DFT results

Within r2SCAN+rVV10, BiAsO4 (I41/a) is found to have a change of the mean refractive index with pressure of -1.70 10⁻³ per GPa, a largest stress-optic coefficient of 27.6 per TPa, a largest acousto-optic figure of merit for longitudinal sound of 3.39 10⁻¹⁵ s³/kg and a largest Brillouin figure n⁷p²/ρv of 45.2 10⁻⁹ m² s/kg.
Within r2SCAN+rVV10, ordered Ba₀.₅Sr₀.₅TiO₃ (No. 160) is found to have a change of the mean refractive index with pressure of 12.09 10⁻³ per GPa, a largest stress-optic coefficient of 73.43 per TPa, a largest acousto-optic figure of merit for longitudinal sound of 27.27 10⁻¹⁵ s³/kg and a largest Brillouin figure n⁷p²/ρv of 1407 10⁻⁹ m² s/kg.